DFT results

When a surface Zr atom (bonded to 6 O, and to S of the adsorbate; 1.6 Å below the adsorbate-free surface's top heavy atom) beside intact adsorbed H2S on hydroxylated monoclinic ZrO2(-111), with 4.5 bridging OH per nm² (coverage 0.75 per nm²) is calculated with r²SCAN+rVV10 (remark: at best metastable, as a reacted form is lower), the shortest bond length Zr-O is 2.02 Å, the longest bond length Zr-O is 2.33 Å and the bond length Zr-S (to the adsorbate) is 2.93 Å.